Computed values

Calculations on Cs₃I₅Mn [I4/mcm, no. 140] with r2SCAN+rVV10 yield an E_form of -1.49 eV/atom.

With DFT (r2SCAN), we obtain for Cs2TlScF6 [R3] an E_form of -3.31 eV/atom.

With DFT (r2SCAN), we obtain for CaBe2(BO3)2 [P-1] an E_form of -2.91 eV/atom.

With DFT (r2SCAN), we obtain for CuLuS₂ [P6₃mc, no. 186] an E_form of -1.55 eV/atom.

With r2SCAN+U, we obtain for Br₆CoTh [R3̄, no. 148] an E_form of -1.43 eV/atom.

Calculations on AlO₉P₃ [P3̄c1, no. 165] with r2SCAN+rVV10 yield an E_form of -2.58 eV/atom.

Calculations on As₂PtRb₂ [Cmcm, no. 63] with HSEsol yield an E_form of -0.59 eV/atom.

Calculations on Bi₄CdLa₂ [P4̄m2, no. 115] (spin-restricted) with DFT (r2SCAN) yield an E_form of -0.76 eV/atom.

Calculations on AlLa₂O₆V [P2₁/c, no. 14] with r2SCAN+U yield an E_form of -3.48 eV/atom.

With DFT (PBE), we obtain for Cs3Ac2Cl9 [R3m] an E_form of -2.27 eV/atom.

With DFT (r2SCAN), we obtain for Al₆NiTb₂ [I4/mmm, no. 139] an E_form of -0.53 eV/atom.

With r2SCAN0, we obtain for F₆K₂LiLu [Fm3̄m, no. 225] an E_form of -3.66 eV/atom.